First-principles data

compound, space group, case, theory, vacuum work function [eV]
Ta6S, "C2/c, no. 15", (1 1 0) slab, DFT (r2SCAN), 4.02
Ta3In, P4/nmm, (001) surface, DFT (r2SCAN), 3.79